Formula & Space group & System & Method & Remark & Result \\
\hline
LaNaO$_7$Sb$_2$ & Imma, #74 & - & r²SCAN & - & computed E$_g$ 0.00 eV \\
GaLa$_3$OS$_5$ & Pnma, #62 & (001) slab & r²SCAN & - & VBM depth below vacuum 6.74 eV \\
AgAsSe & Pnma & interstitial H & r2SCAN+rVV10, against HSE06's band edges & - & E$_f$(H_i⁺, E$_F$ = E$_{VBM}$) 1.53 eV \\
ordered Cd$_{0.5}$Zn$_{0.5}$S & Pna2$_1$, #33 & - & HSE & - & computed E$_g$ 2.73 eV \\
SrB2O4 & P21/c & - & a search for surface states (r2SCAN) & may differ on a face or cut of like energy & computed portion of the bandgap spanned by surface states 1.34 eV; computed extension of filled surface states into the gap from the valence band edge 0.05 eV; computed energy depth to which empty surface states extend into the bandgap 1.30 eV \\
MgMnO2 & R-3m & - & r2SCAN+U & - & largest local moment 4.24 Bohr magnetons; spontaneous magnetization 0.00 T; energetic preference for ferromagnetism over the lowest-lying alternative ordering -43 meV per magnetic atom \\
wurtzite CdTe & P63mc & - & DD-RSH-CAM with spin-orbit coupling & - & computed E$_g$^dir − E$_g$ (DD-RSH-CAM) 0.00 eV \\
Co$_2$ScSi$_2$ & I4/mmm, #139 & - & r2SCAN, from the Fermi surface & - & average plasma frequency ω$_p$ 4.13 eV \\
Al$_8$Ni$_2$Pd$_5$ & R-3m, #166 & - & r²SCAN & - & formation energy from the elements -0.77 eV atom⁻¹ \\
CaLiMg$_3$N$_4$Y & Pc, #7 & - & r2SCAN+rVV10 & - & volume 12.5 Å3/atom \\
AuCsIn$_3$Tl & P4/mmm, #123 & - & r2SCAN+rVV10 & - & magnetic moment per atom 0.00 μB/atom \\
CaMg$_{15}$O$_{16}$ & Pmma, #51 & - & HSE & - & formation energy from the elements -2.78 eV atom⁻¹ \\
Be$_4$S$_5$Zn & P2$_1$, #4 & start: r²SCAN & G0W0@r2SCAN & - & minimum direct G0W0 band gap (r2SCAN starting point) 5.63 eV; direct QP gap minus fundamental QP gap (G_0W_0 from r2SCAN) 0.11 eV \\
LuIn3O6 & R-3 & - & the study of doping limits (r2SCAN, against HSE06's band edges) & - & n-type pinning energy below the CBM -1.23 eV \\
Fe3Al3Si2 & Pnna & - & r²SCAN & - & shear modulus G 95 GPa; Young's modulus E 234 GPa \\
HgLaPt$_4$ & F-43m, #216 & - & r²SCAN & - & bulk elastic modulus 166 GPa \\
Ge$_3$O$_{16}$Ti$_3$Zn$_4$ & R32, #155 & - & DD-RSH-CAM with spin-orbit coupling & - & computed E$_g$ 6.60 eV \\
CmGa$_{15}$As$_{16}$ & I-43m, #217 & - & r²SCAN & - & formation energy from the elements -0.45 eV atom⁻¹ \\
Y$_2$Zn & Pnma, #62 & (201) slab & r²SCAN & - & surface energy σ 1.25 J m-2 \\
BiNbO$_6$Zn & P-42$_1$m, #113 & - & HSE & - & computed direct gap E$_g$^dir 1.58 eV; computed E$_{gap}$ with SO coupling 1.63 eV \\
Cs$_2$F$_4$Sn & Pnma, #62 & - & r²SCAN & - & formation energy from the elements -2.77 eV atom⁻¹ \\
Pb15NiS32 & I4 & - & HSE & - & ρ$_{calc}$ 6.09 g/cm³; formation energy ΔE$_{cp}$ relative to the most competing phases 80 meV/atom \\
CoNi5Sn2 & Amm2 & - & r²SCAN & - & bulk elastic modulus 175 GPa \\
O$_4$Te$_2$Ti$_5$Tl & P4/mmm, #123 & - & r²SCAN & - & volume 17.1 Å3/atom \\